Computed values

RPBE run on Mo substituting for Ir at the Σ5 (310)[001] symmetric tilt grain boundary in IrAl with the CsCl structure, area per solute atom of 0.85 nm² (remark: not checked against measurements) finished: lowest segregation energy, referenced to a substitutional site in bulk IrAl (negative values favour segregation) = 0.03 eV